DFT results

[r²SCAN+rVV10] H2O at the mono-H-terminated Ge(111) surface, one H per topmost Ge, intact molecule, surface coverage 0.80 nm^-2: shortest nonbonded distance from adsorbate O to surface H = 2.63 Å, largest change in O-H bond length on adsorption = 0.002 Å
[r²SCAN+rVV10] BuOH adsorbed on amorphous SiO2 with 4.1 Si-CH3 per nm², intact molecule, surface coverage 0.69 nm^-2 (remark: one small patch, and a learned potential made the glass): shortest nonbonded distance from adsorbate O to surface H = 2.38 Å